Relaxed structures from a DFT study of these cases:
- an O vacancy with added H and F near the interface of nitrided SiO2 on the polar faces of 4H-SiC
- an O vacancy near the interface of nitrided SiO2 on the polar faces of 4H-SiC

They can include metastable forms and reference structures, such as a clean host or a free molecule. Learned potentials proposed many of the starting structures, and made any amorphous part.

A periodic cell (C83FH4N13O61Si122, charge +2), relaxed in r2SCAN:
284
Lattice="11.0972 0 0 -0.4268 11.089 0 -0.4669 -0.38 26.8402" pbc="T T T"
C 7.989 0.708 0.542
C 2.031 2.062 0.71
C 6.34 6.514 0.743
C 3.285 7.281 0.671
C 0.22 7.942 0.667
C 10.135 2.942 0.791
N 5.009 1.38 0.923
C 1.22 5.056 0.86
N 8.383 8.79 0.886
N 5.411 9.573 0.863
N 2.456 10.256 0.941
N 10.548 10.975 0.895
N 7.098 3.61 0.969
N 4.195 4.284 0.972
N 9.252 5.827 1.005
Si 7.11 10.018 1.237
Si 1.581 0.333 1.347
Si 9.73 1.142 1.294
Si 6.686 1.904 1.34
Si 3.759 2.588 1.35
Si 5.034 7.866 1.267
Si 2 8.568 1.323
Si 10.052 9.298 1.281
Si 0.768 3.33 1.415
Si 8.781 4.135 1.417
Si 5.843 4.775 1.426
Si 2.947 5.508 1.418
Si 8.056 7.081 1.393
Si 4.145 10.766 1.35
Si -0.154 6.245 1.454
C 1.584 0.38 3.245
C 9.69 1.135 3.207
C 6.714 1.858 3.239
C 4.995 7.773 3.186
C 2 8.496 3.219
C 10.133 9.238 3.202
C 7.133 10.03 3.178
C 4.147 10.736 3.245
C 3.717 2.592 3.255
C 0.75 3.335 3.288
C 8.835 4.089 3.292
C 5.859 4.829 3.297
C 2.886 5.564 3.29
C -0.116 6.288 3.31
C 7.981 7.058 3.273
Si 8.839 10.493 3.835
Si 6.28 0.145 3.871
Si 3.29 0.874 3.886
Si 0.302 1.609 3.877
Si 8.409 2.356 3.881
Si 5.428 3.091 3.892
Si 2.456 3.829 3.905
Si 10.549 4.561 3.913
Si 7.559 5.329 3.912
Si 4.585 6.064 3.896
Si 1.594 6.787 3.899
Si 9.694 7.54 3.896
Si 6.703 8.304 3.851
Si 3.715 9.014 3.858
Si 0.724 9.748 3.866
C 8.841 10.479 5.746
C 6.281 0.138 5.777
C 3.295 0.873 5.785
C 0.305 1.606 5.773
C 8.417 2.35 5.778
C 5.437 3.092 5.785
C 2.453 3.833 5.793
C 10.553 4.568 5.796
C 7.562 5.324 5.796
C 4.585 6.063 5.787
C 1.593 6.791 5.792
C 9.692 7.537 5.786
C 6.698 8.283 5.763
C 3.716 9.005 5.767
C 0.732 9.735 5.768
Si 1.588 0.371 6.395
Si 9.696 1.107 6.388
Si 6.714 1.857 6.412
Si 3.734 2.599 6.408
Si 0.743 3.333 6.402
Si 8.84 4.081 6.4
Si 5.859 4.821 6.415
Si 2.883 5.561 6.409
Si -0.12 6.301 6.403
Si 7.984 7.047 6.41
Si 5.001 7.781 6.411
Si 2.015 8.51 6.417
Si 10.123 9.256 6.406
Si 7.134 9.996 6.4
Si 4.148 10.728 6.409
C 1.585 0.367 8.279
C 9.691 1.105 8.271
C 6.709 1.864 8.304
C 3.736 2.606 8.29
C 0.738 3.338 8.286
C 8.83 4.09 8.275
C 5.852 4.823 8.305
C 2.881 5.564 8.289
C -0.129 6.312 8.281
C 7.984 7.048 8.303
C 4.995 7.78 8.305
C 2.008 8.514 8.316
C 10.122 9.264 8.302
C 7.13 9.998 8.297
C 4.142 10.73 8.308
Si -0.113 -0.105 8.942
Si 7.992 0.628 8.939
Si 5.004 1.366 8.945
Si 2.041 2.08 8.893
Si 10.099 2.835 8.869
Si 7.137 3.591 8.938
Si 1.171 5.095 8.891
Si 9.275 5.805 8.928
Si 6.279 6.545 8.942
Si 8.418 8.772 8.939
Si 5.426 9.493 8.947
Si 4.152 4.328 8.95
Si 3.292 7.278 8.956
Si 0.297 8.022 8.954
Si 2.435 10.235 8.957
C 10.086 2.838 10.717
C -0.11 -0.088 10.849
C 7.989 0.637 10.839
C 4.995 1.372 10.839
C 2.049 2.071 10.756
C 7.14 3.599 10.832
C 1.165 5.112 10.752
C 9.277 5.807 10.822
C 6.277 6.548 10.835
C 8.417 8.785 10.83
C 5.414 9.487 10.845
C 4.149 4.335 10.857
C 3.277 7.274 10.858
C 0.279 8.024 10.859
C 2.421 10.235 10.864
Si 0.725 3.345 11.163
Si 8.865 4.077 11.443
Si 7.993 7.053 11.437
Si 1.587 0.403 11.523
Si 9.704 1.157 11.465
Si 6.699 1.88 11.465
Si 3.704 2.612 11.481
Si 5.865 4.829 11.491
Si 2.841 5.548 11.503
Si -0.124 6.286 11.501
Si 4.979 7.755 11.497
Si 1.98 8.503 11.499
Si 10.115 9.291 11.493
Si 7.117 10.003 11.466
Si 4.134 10.734 11.473
C 0.739 3.324 12.886
C 6.685 1.88 13.335
C 8.91 4.061 13.339
C 8.01 7.056 13.29
C 7.111 10.002 13.349
C 9.724 1.179 13.372
C 3.695 2.622 13.383
C 5.914 4.832 13.398
C 2.826 5.506 13.434
C -0.124 6.258 13.449
C 4.962 7.717 13.405
C 1.969 8.489 13.376
C 10.112 9.323 13.395
C 4.137 10.716 13.351
C 1.597 0.422 13.504
Si 0.358 1.845 13.928
Si 2.208 3.745 13.912
Si -0.378 4.393 13.916
Si 7.673 5.338 13.933
Si 3.683 8.988 13.941
Si 6.257 0.156 13.958
Si 3.339 0.898 14.03
Si 8.399 2.38 13.976
Si 5.429 3.131 14.018
Si 9.675 7.596 13.979
Si 6.695 8.241 13.956
Si 8.794 10.567 13.972
Si 4.552 5.96 14.072
Si 1.567 6.743 14.108
Si 0.719 9.749 14.094
C 0.727 3.311 15.213
H 6.696 8.163 15.42
H 8.397 2.415 15.455
O 7.966 5.458 15.542
O 3.656 0.998 15.642
O 3.492 8.945 15.56
O 8.546 10.757 15.592
N 6.26 0.328 15.693
O 4.554 5.653 15.7
N 9.498 7.796 15.684
N 5.43 3.091 15.77
N 0.744 9.434 15.83
N 1.639 6.806 15.876
Si 5.087 1.458 16.324
H 0.713 3.29 16.301
Si 2.145 8.447 16.326
Si 7.644 -0.203 16.541
Si 8.98 6.339 16.458
O 10.357 5.463 16.702
Si -0.618 8.793 16.721
Si 5.036 4.487 16.758
F 6.995 9.433 17.117
Si 0.612 6.264 17.198
O 6.139 5.18 17.722
O 0.033 7.697 17.733
O 7.799 0.785 17.791
O 3.934 3.912 17.833
O 8.211 6.787 17.772
O 2.608 8.436 17.846
O 9.775 9.727 17.835
O 4.92 1.501 17.932
O 1.168 5.66 18.611
Si 6.877 6.347 18.569
O 0.301 0.67 18.848
Si 4.018 2.584 18.78
O 5.934 7.639 18.797
O 2.537 1.995 19.003
Si 10.024 10.496 19.24
Si 7.606 0.388 19.361
Si 2.474 8.859 19.393
O 2.087 10.427 19.394
O 6.016 10.344 19.507
Si 1.738 0.747 19.602
O 9.02 -0.213 19.814
Si 5.53 8.813 19.842
O 7.463 5.769 19.949
Si 0.695 6.373 20.038
O 10.158 6.217 20.129
O 1.426 7.838 20.102
O 3.935 8.764 20.057
O 7.441 1.777 20.158
O 4.667 2.821 20.228
O -0.368 9.811 20.566
Si 8.827 5.53 20.784
O 8.965 3.909 20.947
O 1.424 0.862 21.201
O 6.207 8.39 21.242
Si 7.943 2.726 21.386
O 1.219 5.639 21.39
Si 5.15 2.625 21.756
Si 0.215 10.663 21.843
O 6.566 3.391 21.948
O 5.447 1.077 22.165
O 8.585 6.205 22.226
O 7.593 10.413 22.173
O 8.665 1.825 22.526
Si 6.605 9.203 22.564
O 10.531 0.017 22.797
O 3.993 3.126 22.756
O 1.27 9.889 22.806
Si 8.977 0.312 23.01
Si 1.315 5.778 22.989
O 5.314 9.822 23.305
O 2.371 6.92 23.437
Si 5.277 0.253 23.546
Si 7.742 6.638 23.51
O 7.348 8.191 23.541
O 1.841 4.377 23.57
O 6.412 5.721 23.667
O -0.077 6.138 23.725
O 3.714 0.235 23.878
Si 3.198 3.662 24.041
Si 2.04 10.355 24.158
O 8.617 0.009 24.582
O 4.599 7.318 24.732
O 6.129 0.898 24.792
O 4.213 4.68 24.792
Si 5.31 5.86 24.823
O 8.651 6.522 24.828
Si 3.004 7.531 24.778
O 2.577 9.059 24.946
O 1.51 0.122 25.136
O 2.662 2.535 25.078
Si 10.146 6.046 25.076
O -0.048 2.153 25.202
O 8.272 2.381 25.35
Si 7.597 0.88 25.499
O 10.013 4.471 25.467
Si 1.432 1.65 25.665
Si 9.744 2.912 25.804
O 2.525 6.699 26.118
O -0.266 7.155 26.112
O 6.147 5.859 26.209
H 0.799 4.678 26.61

A periodic cell (C83FH4N13O61Si122, charge +2), relaxed in r2SCAN:
284
Lattice="11.0972 0 0 -0.4268 11.089 0 -0.4669 -0.38 26.8402" pbc="T T T"
C 7.989 0.697 0.538
C 2.03 2.054 0.706
C 6.345 6.51 0.744
C 3.289 7.284 0.682
C 0.213 7.942 0.674
C 10.133 2.934 0.789
N 5.008 1.375 0.919
C 1.219 5.052 0.859
N 8.378 8.782 0.881
N 5.408 9.563 0.86
N 2.452 10.246 0.936
N 10.546 10.966 0.893
N 7.099 3.604 0.967
N 4.197 4.28 0.969
N 9.254 5.818 1.002
Si 7.107 10.005 1.237
Si 1.579 0.321 1.346
Si 9.732 1.131 1.294
Si 6.684 1.899 1.337
Si 3.759 2.584 1.347
Si 5.031 7.848 1.26
Si 1.996 8.547 1.315
Si 10.05 9.284 1.279
Si 4.141 10.755 1.345
Si 0.767 3.326 1.413
Si 8.782 4.13 1.416
Si 5.846 4.773 1.423
Si 2.948 5.511 1.413
Si 8.053 7.071 1.389
Si -0.154 6.244 1.452
C 1.579 0.376 3.244
C 9.687 1.131 3.208
C 6.712 1.854 3.237
C 4.996 7.769 3.187
C 1.994 8.494 3.221
C 10.128 9.236 3.205
C 7.132 10.025 3.176
C 4.143 10.731 3.24
C 3.713 2.589 3.254
C 0.748 3.33 3.289
C 8.835 4.084 3.293
C 5.858 4.824 3.298
C 2.884 5.559 3.288
C -0.117 6.283 3.311
C 7.984 7.053 3.272
Si 6.701 8.295 3.838
Si 3.713 9.003 3.841
Si 8.84 10.486 3.829
Si 6.278 0.137 3.857
Si 3.288 0.867 3.875
Si 0.302 1.602 3.872
Si 8.41 2.35 3.873
Si 5.425 3.085 3.884
Si 2.455 3.825 3.9
Si 10.55 4.557 3.909
Si 7.561 5.323 3.906
Si 4.584 6.06 3.888
Si 1.593 6.783 3.89
Si 9.694 7.535 3.889
Si 0.725 9.738 3.857
C 8.838 10.483 5.75
C 6.277 0.136 5.767
C 3.29 0.872 5.782
C 0.301 1.608 5.779
C 8.413 2.349 5.779
C 5.428 3.089 5.786
C 2.446 3.832 5.798
C 10.551 4.566 5.803
C 7.561 5.319 5.799
C 4.577 6.06 5.787
C 1.589 6.789 5.79
C 9.694 7.534 5.788
C 6.696 8.281 5.757
C 3.713 9.003 5.758
C 0.73 9.741 5.769
Si 1.584 0.376 6.386
Si 9.691 1.114 6.381
Si 6.706 1.855 6.388
Si 3.722 2.596 6.4
Si 0.737 3.333 6.397
Si 8.838 4.077 6.393
Si 5.851 4.822 6.394
Si 2.871 5.561 6.4
Si -0.121 6.3 6.394
Si 7.979 7.05 6.388
Si 4.995 7.783 6.389
Si 2.011 8.514 6.391
Si 10.119 9.26 6.385
Si 7.129 9.999 6.379
Si 4.143 10.727 6.383
C 1.586 0.378 8.293
C 9.693 1.117 8.286
C 6.706 1.86 8.29
C 3.722 2.6 8.305
C 0.737 3.337 8.303
C 8.835 4.082 8.292
C 5.845 4.822 8.293
C 2.866 5.559 8.303
C -0.123 6.304 8.295
C 7.978 7.05 8.291
C 4.99 7.778 8.293
C 2.009 8.515 8.301
C 10.119 9.266 8.29
C 7.127 9.999 8.287
C 4.142 10.727 8.292
Si -0.118 -0.103 8.915
Si 7.986 0.632 8.911
Si 5.002 1.361 8.911
Si 2.019 2.095 8.908
Si 10.116 2.843 8.884
Si 7.12 3.589 8.897
Si 4.144 4.33 8.924
Si 1.159 5.074 8.903
Si 9.262 5.816 8.891
Si 6.268 6.549 8.911
Si 3.287 7.282 8.927
Si 0.296 8.034 8.91
Si 8.411 8.778 8.907
Si 5.42 9.495 8.916
Si 2.436 10.236 8.921
C -0.112 -0.089 10.835
C 7.99 0.639 10.827
C 5.004 1.36 10.815
C 2.026 2.09 10.83
C 10.119 2.85 10.792
C 7.115 3.593 10.803
C 4.144 4.332 10.842
C 1.153 5.075 10.828
C 9.262 5.821 10.799
C 6.268 6.548 10.817
C 3.274 7.273 10.846
C 0.283 8.047 10.83
C 8.411 8.789 10.81
C 5.413 9.484 10.826
C 2.433 10.226 10.836
Si 0.742 3.327 11.325
Si 8.822 4.086 11.342
Si 9.7 1.134 11.428
Si 6.703 1.87 11.431
Si 3.741 2.597 11.426
Si -0.132 6.33 11.401
Si 7.974 7.066 11.399
Si 7.113 9.999 11.431
Si 4.144 10.723 11.436
Si 1.6 0.362 11.468
Si 5.855 4.833 11.452
Si 2.86 5.553 11.47
Si 4.981 7.756 11.467
Si 1.99 8.502 11.462
Si 10.104 9.292 11.454
C 0.657 3.414 13.248
C 6.706 1.885 13.325
C 3.746 2.591 13.318
C 8.8 4.094 13.264
C 7.975 7.081 13.266
C 7.097 10.011 13.321
C 4.141 10.715 13.323
C 1.623 0.365 13.433
C 9.707 1.169 13.37
C 5.881 4.843 13.375
C 2.837 5.525 13.428
C -0.156 6.369 13.394
C 4.954 7.73 13.397
C 1.967 8.48 13.351
C 10.092 9.345 13.367
Si 10.469 4.656 13.561
Si 6.258 0.153 13.944
Si 0.349 1.611 13.884
Si 8.403 2.386 13.911
Si 2.447 3.764 13.865
Si 7.597 5.383 13.897
Si 9.618 7.653 13.944
Si 6.674 8.27 13.937
Si 3.68 8.996 13.919
Si 3.358 0.877 13.996
Si 5.461 3.132 13.997
Si 8.762 10.545 13.963
Si 4.566 5.987 14.066
Si 1.575 6.757 14.083
Si 0.709 9.709 14.058
C 1.063 3.013 14.885
H 6.697 8.225 15.412
F 8.497 2.51 15.498
O 7.966 5.447 15.492
O 3.476 8.966 15.539
O 3.651 1.003 15.606
H 0.464 3.567 15.613
O 8.532 10.713 15.577
N 6.253 0.316 15.673
N 5.415 3.09 15.742
O 4.553 5.655 15.69
N 9.481 7.779 15.651
N 1.645 6.806 15.843
N 0.718 9.423 15.799
Si 5.09 1.447 16.302
Si 2.131 8.459 16.298
Si 9.012 6.293 16.401
O 10.421 5.41 16.551
Si 7.189 10.804 16.552
Si 5.042 4.482 16.745
Si 10.454 8.777 16.698
H 6.97 9.455 17.064
Si 0.627 6.249 17.164
O 6.155 5.18 17.69
O -0.005 7.653 17.688
O 7.797 0.76 17.765
O 3.943 3.906 17.82
O 8.293 6.69 17.752
O 2.564 8.447 17.819
O 9.74 9.682 17.827
O 4.92 1.495 17.905
Si 6.926 6.323 18.541
O 1.153 5.64 18.58
O 6.05 7.675 18.708
O 0.356 0.594 18.777
Si 4.024 2.573 18.77
O 2.546 1.972 18.978
Si 10.037 10.472 19.221
Si 7.624 0.389 19.338
Si 2.495 8.835 19.383
O 2.151 10.411 19.438
O 6.047 10.321 19.46
Si 1.76 0.717 19.588
O 9.051 -0.182 19.796
Si 5.576 8.791 19.799
O 7.467 5.755 19.935
Si 0.694 6.349 20.03
O 3.979 8.681 19.973
O 7.436 1.773 20.134
O 10.158 6.196 20.109
O 1.436 7.811 20.067
O 4.67 2.81 20.214
O -0.358 9.787 20.544
Si 8.83 5.511 20.783
O 8.966 3.891 20.929
O 1.394 0.858 21.169
O 6.231 8.365 21.203
Si 7.939 2.711 21.374
O 1.216 5.627 21.381
Si 5.148 2.616 21.751
Si 0.211 10.651 21.83
O 6.566 3.386 21.927
O 5.455 1.07 22.147
O 7.595 10.392 22.142
O 8.579 6.189 22.213
O 8.655 1.803 22.507
Si 6.607 9.181 22.536
O 3.986 3.114 22.739
O 10.521 -0.002 22.773
O 1.276 9.888 22.782
Si 8.967 0.29 22.998
Si 1.307 5.766 22.991
O 5.305 9.804 23.25
O 2.359 6.91 23.43
Si 5.28 0.235 23.526
O 1.838 4.359 23.55
Si 7.736 6.616 23.507
O 7.343 8.171 23.516
O 6.407 5.702 23.655
O -0.09 6.116 23.715
O 3.716 0.225 23.848
Si 3.194 3.649 24.033
Si 2.044 10.346 24.145
O 8.608 -0.019 24.563
O 4.598 7.306 24.697
O 6.134 0.866 24.774
O 4.212 4.665 24.775
Si 5.306 5.849 24.819
O 8.646 6.506 24.816
Si 3 7.514 24.778
O 2.586 9.05 24.921
O 1.512 0.115 25.117
O 2.66 2.52 25.064
Si 10.142 6.036 25.082
O -0.05 2.138 25.197
O 8.277 2.353 25.337
Si 7.599 0.856 25.498
O 10.004 4.454 25.455
Si 1.43 1.639 25.663
Si 9.742 2.897 25.803
O 2.526 6.692 26.109
O -0.276 7.133 26.109
O 6.142 5.848 26.2
H 0.797 4.676 26.609

A periodic cell (C83FH4N13O61Si122, charge +1, net moment 1 μB), relaxed in r2SCAN:
284
Lattice="11.0972 0 0 -0.4268 11.089 0 -0.4669 -0.38 26.8402" pbc="T T T"
C 7.988 0.691 0.536
C 2.029 2.047 0.706
C 6.343 6.502 0.745
C 3.287 7.277 0.685
C 0.21 7.935 0.678
C 10.133 2.926 0.79
N 5.006 1.366 0.917
C 1.218 5.045 0.859
N 8.377 8.773 0.88
N 5.407 9.555 0.858
N 2.449 10.237 0.935
N 10.544 10.958 0.892
N 7.097 3.596 0.966
N 4.195 4.272 0.967
N 9.253 5.81 1
Si 7.106 9.996 1.239
Si 1.577 0.313 1.349
Si 9.731 1.123 1.298
Si 6.682 1.891 1.339
Si 5.029 7.84 1.266
Si 1.994 8.538 1.321
Si 10.048 9.276 1.285
Si 4.139 10.746 1.348
Si 3.758 2.576 1.351
Si 0.766 3.319 1.417
Si 8.78 4.122 1.42
Si 5.844 4.765 1.425
Si 2.946 5.503 1.416
Si 8.052 7.063 1.391
Si -0.156 6.236 1.456
C 1.577 0.368 3.244
C 9.685 1.122 3.207
C 6.71 1.845 3.235
C 4.993 7.759 3.187
C 1.991 8.485 3.223
C 10.126 9.227 3.205
C 7.13 10.016 3.175
C 4.14 10.722 3.239
C 3.711 2.58 3.252
C 0.746 3.321 3.289
C 8.834 4.074 3.292
C 5.856 4.815 3.297
C 2.881 5.551 3.288
C -0.119 6.273 3.312
C 7.982 7.043 3.271
Si 6.7 8.284 3.841
Si 3.71 8.993 3.846
Si 8.838 10.476 3.834
Si 6.276 0.127 3.86
Si 3.285 0.858 3.879
Si 0.3 1.593 3.877
Si 8.408 2.34 3.877
Si 5.423 3.076 3.886
Si 2.452 3.817 3.905
Si 10.548 4.548 3.914
Si 7.559 5.314 3.91
Si 4.581 6.05 3.892
Si 1.591 6.774 3.896
Si 9.693 7.525 3.895
Si 0.722 9.73 3.863
C 8.837 10.472 5.749
C 6.273 0.123 5.764
C 3.287 0.862 5.78
C 0.299 1.598 5.779
C 8.412 2.338 5.776
C 5.423 3.079 5.782
C 2.443 3.822 5.797
C 10.55 4.555 5.802
C 7.56 5.307 5.797
C 4.573 6.049 5.786
C 1.586 6.779 5.792
C 9.693 7.522 5.789
C 6.695 8.268 5.752
C 3.709 8.991 5.757
C 0.727 9.732 5.769
Si 1.581 0.367 6.395
Si 9.69 1.103 6.388
Si 6.702 1.845 6.388
Si 3.717 2.586 6.406
Si 0.735 3.324 6.407
Si 8.837 4.066 6.4
Si 5.848 4.811 6.397
Si 2.867 5.55 6.41
Si -0.122 6.288 6.405
Si 7.979 7.037 6.395
Si 4.993 7.772 6.391
Si 2.006 8.505 6.401
Si 10.118 9.247 6.393
Si 7.126 9.985 6.379
Si 4.138 10.715 6.387
C 1.583 0.371 8.294
C 9.691 1.104 8.284
C 6.699 1.848 8.276
C 3.716 2.59 8.302
C 0.735 3.327 8.303
C 8.835 4.068 8.289
C 5.844 4.811 8.286
C 2.861 5.548 8.305
C -0.124 6.288 8.298
C 7.98 7.035 8.291
C 4.99 7.766 8.286
C 2 8.506 8.304
C 10.119 9.249 8.293
C 7.124 9.982 8.277
C 4.134 10.713 8.289
Si -0.118 -0.119 8.92
Si 7.976 0.616 8.899
Si 4.995 1.349 8.906
Si 2.012 2.088 8.926
Si 10.117 2.833 8.897
Si 7.12 3.575 8.898
Si 4.144 4.319 8.926
Si 1.154 5.059 8.928
Si 9.265 5.799 8.908
Si 6.27 6.536 8.912
Si 3.284 7.276 8.925
Si 0.291 8.01 8.933
Si 8.41 8.763 8.912
Si 5.416 9.484 8.914
Si 2.426 10.228 8.934
C -0.114 -0.11 10.831
C 7.97 0.617 10.793
C 4.994 1.344 10.797
C 2.014 2.09 10.842
C 10.116 2.833 10.791
C 7.118 3.577 10.787
C 4.149 4.325 10.832
C 1.153 5.057 10.844
C 9.267 5.798 10.805
C 6.273 6.538 10.812
C 3.275 7.276 10.824
C 8.412 8.773 10.81
C 5.407 9.475 10.818
C 0.277 8.007 10.851
C 2.416 10.222 10.854
Si 9.675 1.109 11.392
Si 6.695 1.855 11.411
Si 3.74 2.589 11.425
Si 0.721 3.322 11.397
Si 8.825 4.066 11.371
Si 5.866 4.816 11.443
Si 7.987 7.043 11.402
Si 7.109 9.984 11.421
Si 4.135 10.715 11.436
Si 1.584 0.372 11.493
Si 2.868 5.557 11.458
Si -0.137 6.278 11.476
Si 4.982 7.746 11.455
Si 1.983 8.485 11.469
Si 10.111 9.268 11.46
C 8.824 4.055 13.238
C 9.661 1.118 13.269
C 6.699 1.856 13.29
C 3.796 2.581 13.3
C 0.831 3.341 13.296
C 8.001 7.056 13.265
C 7.094 9.988 13.315
C 4.126 10.706 13.325
C 5.911 4.83 13.362
C 2.891 5.57 13.361
C 4.972 7.73 13.374
C 1.966 8.465 13.358
C 10.106 9.312 13.376
C 1.594 0.383 13.513
C -0.147 6.267 13.452
Si 6.253 0.143 13.918
Si 0.229 1.61 13.865
Si 8.394 2.356 13.909
Si 2.556 3.824 13.88
Si 10.49 4.497 13.851
Si 7.642 5.343 13.884
Si 6.69 8.241 13.921
Si 3.685 8.977 13.912
Si 8.765 10.525 13.923
Si 3.355 0.894 13.997
Si 5.487 3.114 13.969
Si 4.595 5.991 14.03
Si 9.653 7.603 13.959
Si 1.584 6.721 14.083
Si 0.72 9.701 14.074
C 0.108 3.142 14.883
H 8.418 2.403 15.385
H 6.696 8.16 15.386
O 8.009 5.424 15.49
O 3.497 8.933 15.537
O 8.548 10.76 15.546
O 3.658 1.015 15.611
H 0.866 3.361 15.636
N 6.261 0.324 15.658
N 5.453 3.089 15.726
O 4.588 5.671 15.662
N 9.496 7.783 15.669
N 0.749 9.405 15.814
N 1.653 6.778 15.857
Si 5.099 1.462 16.286
Si 2.156 8.424 16.299
Si 8.997 6.314 16.426
Si 7.648 -0.203 16.501
Si 5.043 4.484 16.709
O 10.386 5.44 16.663
Si -0.615 8.773 16.703
F 7.011 9.432 17.081
Si 0.627 6.251 17.184
O 6.146 5.165 17.687
O 8.228 6.744 17.744
O 0.031 7.675 17.717
O 7.809 0.781 17.756
O 3.943 3.905 17.79
O 2.61 8.408 17.823
O 9.781 9.712 17.815
O 4.937 1.503 17.896
Si 6.884 6.327 18.539
O 1.169 5.647 18.603
Si 4.027 2.58 18.743
O 0.314 0.656 18.813
O 5.952 7.629 18.759
O 2.549 1.977 18.955
Si 10.032 10.489 19.216
Si 7.611 0.383 19.325
Si 2.482 8.841 19.368
O 2.097 10.411 19.36
O 6.025 10.333 19.466
Si 1.751 0.733 19.567
O 9.028 -0.21 19.781
Si 5.544 8.802 19.808
O 7.461 5.754 19.923
Si 0.693 6.363 20.031
O 3.948 8.748 20.021
O 7.438 1.769 20.125
O 10.154 6.206 20.11
O 1.43 7.828 20.081
O 4.658 2.813 20.201
O -0.362 9.811 20.545
Si 8.822 5.516 20.768
O 8.961 3.894 20.919
O 1.439 0.856 21.165
O 6.224 8.382 21.205
Si 7.933 2.715 21.361
O 1.208 5.638 21.386
Si 5.139 2.619 21.735
Si 0.222 10.668 21.824
O 6.557 3.389 21.91
O 5.45 1.075 22.143
O 7.612 10.393 22.147
O 8.571 6.185 22.206
O 8.645 1.812 22.502
Si 6.615 9.189 22.536
O 3.981 3.118 22.73
O 10.534 0.037 22.764
O 1.271 9.892 22.785
Si 8.975 0.305 22.995
Si 1.301 5.77 22.993
O 5.318 9.815 23.258
O 2.353 6.912 23.435
Si 5.283 0.243 23.524
O 1.833 4.362 23.548
Si 7.733 6.614 23.5
O 7.345 8.17 23.513
O 6.402 5.703 23.652
O -0.096 6.116 23.718
O 3.719 0.226 23.848
Si 3.19 3.65 24.027
Si 2.046 10.348 24.144
O 8.617 -0.008 24.561
O 4.595 7.306 24.694
O 6.138 0.876 24.77
O 4.208 4.665 24.769
Si 5.303 5.849 24.818
O 8.64 6.498 24.811
Si 2.998 7.515 24.781
O 2.588 9.052 24.919
O 1.514 0.115 25.116
O 2.656 2.519 25.058
Si 10.136 6.033 25.085
O -0.05 2.137 25.197
O 8.277 2.356 25.338
Si 7.601 0.858 25.499
O 10.003 4.451 25.455
Si 1.43 1.638 25.666
Si 9.743 2.895 25.808
O 2.525 6.693 26.109
O -0.283 7.131 26.11
O 6.137 5.844 26.198
H 0.796 4.669 26.609
